DFT results

DFT-PBEsol run on AlIn₃NP₃ [Cm], +3.6% shear strain between [001] and [010] finished: energy relative to the unstrained cell = 3.297 meV/atom, shear stress = 1.405 GPa
DFT-PBEsol run on Ga₂S₂Te [I4₁md], -0.75% biaxial strain in the (110) plane finished: energy relative to the unstrained cell = 0.475 meV/atom, mean in-plane stress, positive in tension = -0.407 GPa
rVV10 run on CuC₂NH₂Br [P1̄], +1.2% biaxial strain in the (010) plane finished: energy relative to the unstrained cell = 0.221 meV/atom, mean in-plane stress, positive in tension = 0.223 GPa
PET-OMAD-S (machine-learned potential) run on ordered AlP₀.₅As₀.₅ [P3m1], -2.4% biaxial strain in the (0001) plane finished: energy relative to the unstrained cell = 13.75 meV/atom, mean in-plane stress, positive in tension = -4.313 GPa
MACE-MPA-0 (machine-learned potential) run on BaLaNO [R3m], +1.5% biaxial strain in the (10-10) plane, other dimensions held finished: energy relative to the unstrained cell = 5.307 meV/atom, mean in-plane stress, positive in tension = 2.648 GPa
DFT-PBEsol run on Cu2HgZrSe2Te2 [Fmm2], +2% biaxial strain in the (100) plane finished: energy relative to the unstrained cell = 5.314 meV/atom, mean in-plane stress, positive in tension = 1.619 GPa
MACE-MPA-0 (machine-learned potential) run on Ga₂Ru [Fddd], +2.25% biaxial strain in the (001) plane finished: energy relative to the unstrained cell = 10.49 meV/atom, mean in-plane stress, positive in tension = 4.969 GPa
DFT-PBEsol run on SnPb₂S₂Te [P3̄m1], +2.4% uniaxial strain along [0001] finished: energy relative to the unstrained cell = 2.253 meV/atom, uniaxial stress, positive in tension = 1.164 GPa
rev-vdW-DF2 run on tungstenite (WS₂) [P6₃/mmc], +4.5% shear strain between [0001] and [1-100] finished: energy relative to the unstrained cell = 1.868 meV/atom, shear stress = 0.666 GPa
PET-OMAD-S (machine-learned potential) run on YZn2Ge [P4/mmm], +2.4% biaxial strain in the (001) plane, other dimensions held finished: energy relative to the unstrained cell = 12.49 meV/atom, mean in-plane stress, positive in tension = 4.356 GPa
PET-OMat-S (machine-learned potential) run on SnTaV₂ [Cmcm], -0.75% biaxial strain in the (001) plane finished: energy relative to the unstrained cell = 1.621 meV/atom, mean in-plane stress, positive in tension = -2.120 GPa
DFT-HSE06 run on BiCa [P6₃/mmc], +1.6% biaxial strain in the (0001) plane, other dimensions held (remark: doubtful) finished: energy relative to the unstrained cell = 4.841 meV/atom
r2SCAN+D3(BJ)-ATM run on GaCu₅ [Cmmm], +2% biaxial strain in the (001) plane (remark: doubtful) finished: energy relative to the unstrained cell = 4.124 meV/atom
PET-OMAD-S (machine-learned potential) run on ZrCuSn [P63mc], +1.5% biaxial strain in the (0001) plane finished: energy relative to the unstrained cell = 5.714 meV/atom, mean in-plane stress, positive in tension = 3.271 GPa
DFT-PBEsol run on Sc2InN3 [I4/mmm], +2.25% biaxial strain in the (001) plane, other dimensions held finished: energy relative to the unstrained cell = 15.84 meV/atom, mean in-plane stress, positive in tension = 9.383 GPa
DFT-PBEsol run on PtRbO₆Cl [P312], -1% uniaxial strain along [0001] finished: energy relative to the unstrained cell = 0.288 meV/atom, uniaxial stress, positive in tension = -0.628 GPa
AM05 run on ScAuO2 [R-3m], +1% biaxial strain in the (0001) plane finished: energy relative to the unstrained cell = 1.828 meV/atom, mean in-plane stress, positive in tension = 2.010 GPa
DFT-PBEsol run on 3C-SiC, +0.75% shear strain between [110] and [001] finished: energy relative to the unstrained cell = 0.443 meV/atom, shear stress = 1.828 GPa
SCAN run on Al3P2As [I-4m2], +0.5% biaxial strain in the (001) plane finished: energy relative to the unstrained cell = 0.413 meV/atom, mean in-plane stress, positive in tension = 0.658 GPa
PET-MAD-S 1.6 (machine-learned potential) run on CaSbO₂Cl [P2₁/m], +2% biaxial strain in the (001) plane finished: energy relative to the unstrained cell = 4.089 meV/atom, mean in-plane stress, positive in tension = 1.682 GPa
DFT-r2SCAN run on SrIn2O4 [Pnma], -2% biaxial strain in the (010) plane finished: energy relative to the unstrained cell = 8.865 meV/atom, mean in-plane stress, positive in tension = -5.475 GPa
EAM (force field) run on Ag10PtAu [Fmmm], +1.5% biaxial strain in the (100) plane finished: energy relative to the unstrained cell = 3.601 meV/atom, mean in-plane stress, positive in tension = 2.240 GPa
DFT-r2SCAN run on ZnO2 [Pa-3], +2% biaxial strain in the (001) plane finished: energy relative to the unstrained cell = 5.870 meV/atom, mean in-plane stress, positive in tension = 4.651 GPa
DFT (LDA) run on Li₂O [P4₂/mnm], +1% biaxial strain in the (001) plane finished: energy relative to the unstrained cell = 0.783 meV/atom, mean in-plane stress, positive in tension = 1.366 GPa